First-principles data

Calculations on a neutral Si antisite on the Pt site (5-fold site) in La2VPt3Si4 in P-4m2, tetragonal (30-atom cell, μ_i = μ_i(pure element)) with DFT-HSE06 (remark: doubtful: it includes the strain energy of another functional's geometry) yield a formation enthalpy of 1.9 eV.
With DFT-PBEsol, we obtain for Mg2Pb4Se5I in P3m1, trigonal (far configuration) (remark: doubtful: the cells may differ in a second way, such as a distortion that only some of them made, so their differences needn't come from the stated change) an energy of the pair relative to the two isolated defects of 0.492 eV.
Calculations on C on the As site in BaPdAsO5 in C2/c, monoclinic (1/4 substitution) with DFT-PBEsol (remark: doubtful: the moment doesn't fit the electron count, so bands are partly filled on this k-mesh) yield a net spin magnetization integrated over the cell of 1.667 μ_B and a maximum site-projected spin moment of 0.350 μ_B.
With DFT-r2SCAN, we obtain for AlIn4As2Sb3 in Cm an average distance from In to its 4 nearest neighbors of 2.753 angstrom and an average distance from Al to its 4 nearest neighbors of 2.632 angstrom.
With EAM (force field), we obtain for Co2PdNi4 in R3m a V/N of 12 Å3/atom.
With optB88-vdW, we obtain for As on the S site in V2CS2 in R-3m, rhombohedral (1/14 substitution) a DOS near E_F (about ±0.4 eV) of 0.388 states/eV per atom.
With rVV10, we obtain for a neutral missing Br atom in RuBr3 in P6_3/mcm, hexagonal (ruthenium-rich, 24 atoms/cell) a formation enthalpy of 1.6 eV.
Calculations on the (110) surface of HfTiNbSi6 in Imm2 (9.1 Å film) with PET-OMat-S (machine-learned potential) yield a γ_surf of 1.3 J/m^2.